HSE06 gives neutral copper on the arsenic site in cubic palladium copper arsenide Pd2CuAs in Fm-3m (32-site supercell, all Δμ = 0 relative to the elemental phases) (remark: doubtful: it includes the strain energy of another functional's geometry) a formation energy of 0.3 eV.
HLE16 gives orthorhombic barium strontium magnesium arsenide BaSrMgAs2(100) in Cmc21 (thickness t = 4.5 Å) an ionization energy of 3.0 eV.
r²SCAN+D3(BJ) gives a neutral missing sulfur atom (site 3 of 3) in monoclinic Sn4S3Se4Te in Pm (24-site supercell, all Δμ = 0 relative to the elemental phases) a formation energy of 1.9 eV.
HSEsol+SOC predicts that the (110) surface of MgZrCo2 in Fm-3m (6.5 Å film) has a calculated band gap of 0.0 eV.
PBEsol predicts that Nb substituting for Ti in NiCr2TiO6 in R3 (1 in 4) has a substitution energy of 2.0 eV.
PET-MAD-S 1.6 (machine-learned potential) gives orthorhombic BeZn3Te2S2 in Cmm2 a volume of 22 Å³/atom.
vdW-DF-cx gives tetragonal palladium selenide PdSe in P42/m (remark: doubtful: it includes the strain energy of another functional's geometry) a formation energy of -0.2 eV/atom.
PBEsol gives a copper substitutional on nickel in rutile NiF2 in P42/mnm (1 out of 8) a net spin moment of the cell of 1 μB and a largest spin moment on one atom of 1.607 μB.
LDA gives the (001) facet of orthorhombic PuPt intermetallic in Cmcm (thickness t = 12.7 Å) a density of states within about 0.2 eV of the Fermi level of 4.229 states/eV per atom, a spin polarisation near the Fermi level of 88.09 % and a largest spin moment on one atom of 4.981 μB.
PET-OMat-S (machine-learned potential) gives a strontium substitutional on calcium in tetragonal Ca2PtZn3Ga4 intermetallic in P-4m2 (1 out of 8) a substitution energy of 0.0 eV.
MEAM (force field) predicts that monoclinic Ni3Cu4 intermetallic in C2/m (remark: without LO-TO splitting) has a highest zone-center phonon frequency of 270 cm-1.
LDA gives hexagonal zirconium aluminum phosphide Zr6Al2P in P-62m a density of states within about 0.4 eV of the Fermi level of 1.054 states/eV per atom.
r²SCAN+rVV10 gives monoclinic LiInP2O7 in P21 a calculated widest gap near the Fermi level of 5.042 eV and a calculated gap between filled and empty levels of 5.042 eV.
r²SCAN predicts that a vanadium substitutional on hafnium in rhombohedral hafnium niobium tungsten carbide HfNb3WC5 in R3m (1 out of 4) (remark: doubtful: the cells may differ in a second way, such as a distortion that only some of them made, so their differences needn't come from the stated change) has a density of states within about 0.4 eV of the Fermi level of 0.351 states/eV per atom.
HISS gives an isolated sheet of monoclinic bismuth indium telluride BiInTe3 in P21/m (layer count 2) a calculated band gap of 1.1 eV.
r²SCAN+SOC gives a neutral missing calcium atom (next to 12 Al, 1 Ca and 3 La) in rhombohedral Ca3LaAl8 intermetallic in R3m (48-site supercell, all Δμ = 0 relative to the elemental phases) a formation energy of 1.9 eV.
PBEsol+D3(BJ) gives hexagonal ordered InP0.5As0.5(11-20) in P-6m2 (thickness t = 7.7 Å) a work function of 5.4 eV.
HSE06 predicts that rhombohedral La4Ni3Pb4 intermetallic in R3 has a density of states within about 0.4 eV of the Fermi level of 0.511 states/eV per atom.
r²SCAN gives an antimony substitutional on molybdenum in WC-type MoN in P-6m2 (Sb doping level: 25%) a density of states within about 0.4 eV of the Fermi level of 0.420 states/eV per atom.
LDA gives the (100) surface of BaIn2Te4 in I422 (8.5 Å film) an ionization energy of 5.7 eV.
PBEsol predicts that an antimony substitutional on germanium (site 8 of 8) in triclinic ordered Sn0.25Si0.25Ge0.5 in P1 (1 out of 16) has a calculated gap between filled and empty levels of 0.000 eV.
PBEsol gives a cobalt substitutional on manganese in tetragonal MnFeRh4Al2 intermetallic in P4/mmm (1 out of 4) a density of states within about 0.4 eV of the Fermi level of 0.611 states/eV per atom, a spin polarisation near the Fermi level of -38.46 %, a net spin moment of the cell of 33.94 μB and a largest spin moment on one atom of 3.635 μB.
r²SCAN gives a carbon substitutional on sulfur in kesterite-type Cu2ZnSnS4 (1 out of 16) a lattice constant a of 5.379 Å, a lattice constant c of 10.68 Å, a mean distance from the doped site to its 4 nearest neighbours of 1.983 Å and a change in volume per atom of -2.570 %.
PBEsol gives MgHfSb in P4/nmm (remark: without LO-TO splitting) a highest zone-center phonon frequency of 252 cm-1.
GAM predicts that monoclinic niobium platinum silicide Nb2PtSi2 in C2/m has a density of states within about 0.4 eV of the Fermi level of 0.408 states/eV per atom.
PBEsol gives monoclinic In2AsPS2 in Pm a density of states within about 0.4 eV of the Fermi level of 0.120 states/eV per atom and an energy of mixing from InAsS and InPS in the P21/m structure of 0.767 meV/atom.
HSE06 predicts that tetragonal BaLaNiRuO6(100) in I-4 (thickness t = 11.1 Å) has an electron affinity of 4.2 eV.
SevenNet-0 (machine-learned potential) predicts that rhombohedral BaSb2AlGaO7 in R3 has a shear modulus (Hill average) of 17.96 GPa, a Young's modulus (Hill average) of 48.41 GPa, a highest zone-centre vibration of the computed cell of 887.2 cm⁻¹, an energy of mixing from BaSb2Al2O7 and BaSb2Ga2O7 in the R32 structure of -0.352 meV/atom, a Poisson's ratio (Hill average) of 0.348 and a longitudinal speed of sound in a polycrystal of 4.146 km/s.
DSH gives C2BiO3 in C2/m a calculated widest gap near the Fermi level of 4.461 eV and a calculated gap between filled and empty levels of 4.461 eV.
PBE0@PBE gives a sulfur substitutional on chlorine in orthorhombic sodium chloride NaCl in Immm ((110)-oriented, in-plane biaxial strain of +0.75%, 1 of 16 sites doped) a calculated widest gap near the Fermi level of 3.379 eV, a calculated gap between filled and empty levels of 2.591 eV, a net spin moment of the cell of 1 μB and a largest spin moment on one atom of 0.428 μB. Measurements on undoped NaCl (rock salt, Fm-3m) find a band gap of 8.75 eV (mostly low-temperature values).
TPSSh gives cubic ordered K1.25Li0.75O in P-43m a calculated band gap of 3.1 eV.
HSE06 predicts that Fe substituting for V (site 1 of 3) in TiV3O8 in P1 (1 in 9) has a density of states within about 0.4 eV of the Fermi level of 0.000 states/eV per atom, a net spin moment of the cell of 12 μB and a largest spin moment on one atom of 4.085 μB.